CuAlSi2P4 (I-42m)
functional: r2SCAN+rVV10
total magnetic moment per atom: 0.00 μB/atom

RbMo3Te3 (P63/m)
functional: r2SCAN
total magnetic moment per atom: 0.00 μB/atom